First-principles data

formula  space group  functional  cell volume per atom [Å³ per atom]
CaIn$_{2}$Sb (calcium indium antimonide)  C2/m  DFT (LDA)  25.1
MoHf$_{2}$C$_{3}$ (molybdenum hafnium carbide)  P3m1  DFT-HSE06  14.6